According to PBEsol+DMFT, RuIr3O8 [R-3] has a largest long-lived d-shell local moment in the paramagnetic state of 0.397 μB and a max. d-shell μ_inst of 1.508 μB.
At the GGA-PBEsol level, an Al dopant on a Ge site (AlGe) in La2Rh3Ge [P6_3/mmc] (1 out of 6) shows an energy of substitution of 0.0 eV.
According to r²SCAN, an As dopant on a S site (AsS) (3-fold site) in LaCuS2 [P2_1/c] (1 out of 16) has an energy of substitution of 2.1 eV.
According to SevenNet-l3i5+D3(BJ) (machine-learned potential), Tl substituting for Cd (site 5 of 5) in Cd5ZnSe5Te [Pmm2] (1 in 10) has an energy of substitution of 0.8 eV.
At the r²SCAN level, a Ti dopant on a Zr site (TiZr) (site 3 of 3) in Zr5C3N2 [C2/m] (1 out of 15) shows an energy of substitution of 0.6 eV.
At the SevenNet-0+D3(BJ) (machine-learned potential) level, a neutral native Cd interstitial (Cd_i) in Cd4OF6 [P4_2/nmc] (44-atom host supercell, chemical potentials taken from the elemental phases) shows a formation enthalpy of 0.6 eV.
According to HSE12, a neutral H interstitial in Rb4KI5 [Immm] (30-atom cell) has a theoretical largest energy gap near the Fermi level of 3.301 eV, a theoretical energy gap between occupied and unoccupied states of 3.301 eV, a net spin magnetic moment per cell of 1 μB and a max. atomic spin moment m_s of 0.623 μB.
According to DFT-LDA, a Sn dopant on a Ga site (SnGa) in GaBSb2 [R3m] (x_Sn = 14.3%) has a near-Fermi-level density of states (DOS, window half-width ≈ 0.4 eV) of 0.219 states/eV per atom.
At the HSE level, Hf4Pt2NiPdGe4 [Cm] shows an alloy formation enthalpy from the R3m parent compounds Hf2PtNiGe2 and Hf2PtPdGe2 of 1.841 meV per atom.
According to GGA-PBEsol, Ca3EuP2Br2 [Pm] has a Eu–neighbour distance averaged over the 6 closest atoms of 3.003 Å and a Ca–neighbour distance averaged over the 6 closest atoms of 2.982 Å.
At the r²SCAN+SOC level, the neutral In vacancy (VIn) (site 4 of 4) in ordered InAs0.875Sb0.125 [R3] (32-atom host supercell, chemical potentials taken from the elemental phases) (remark: doubtful: it includes the strain energy of another functional's geometry) shows a formation enthalpy of 2.2 eV.
According to GGA-PBEsol, the neutral F vacancy (VF) (site 2 of 2) in CsH4MnO2F4 [C2/c] (24-atom supercell) has a net spin magnetic moment per cell of 9 μB and a max. atomic spin moment m_s of 4.409 μB.
At the MACE-MPA-0 (machine-learned potential) level, a Ga dopant on a Co site (GaCo) in CoPdGe4 [R-3m] (1 out of 4) shows an energy of substitution of 0.9 eV.
At the GGA-PBEsol level, As substituting for Sb (site 2 of 3) in Ba2Rh3PdSb4 [C222] (1 in 12) shows a near-Fermi-level density of states (DOS, window half-width ≈ 0.4 eV) of 0.642 states/eV per atom.
According to r²SCAN, the neutral Mo vacancy (VMo) in Ta3Mo [P4/nmm] (32-atom supercell) has a near-Fermi-level density of states (DOS, window half-width ≈ 0.4 eV) of 1.010 states/eV per atom.
At the GGA-PBEsol level, the (110) surface of Ti2CoGa [P4/mmm] (5.9 Å film) shows a theoretical E_g of 0.0 eV.
At the HSE level, a neutral Ta-on-W antisite (TaW) (next to 1 Mo and 7 Ta) in Ta5W6Mo [Immm] (24-atom supercell) shows a near-Fermi-level density of states (DOS, window half-width ≈ 0.4 eV) of 0.564 states/eV per atom.
At the HSE level, FeCoSi [Pnma] shows a net magnetization of 1.4 μB/atom.
According to SevenNet-0 (machine-learned potential), Ba3Si2GeO9 [R-3m] has a bulk elastic modulus of 117 GPa.
According to HSE, ordered TiP0.5Sb0.5 [P6_3/mmc] has a near-Fermi-level density of states (DOS, window half-width ≈ 0.4 eV) of 0.310 states/eV per atom.
According to HSE, a (010)-oriented surface of Cs2PbSn2Te4 [C2/m] (4.4 Å thick film) has a surface energy γ of 0.2 J/m2.
At the r²SCAN level, a (100)-oriented surface of CaRuBN [P4/nmm] (5.4 Å thick film) shows a surface energy γ of 1.8 J/m2.
At the GGA-PBEsol level, a (010)-oriented surface of Mo3GeSi5 [Imm2] (19.3 Å thick film) shows a surface energy γ of 3.0 J/m2.
At the r²SCAN+rVV10 level, a neutral Te vacancy (site 4 of 8) in WMo2VTe8 [P3m1] (36-atom cell, from the pure elements) shows a formation enthalpy of 2.1 eV.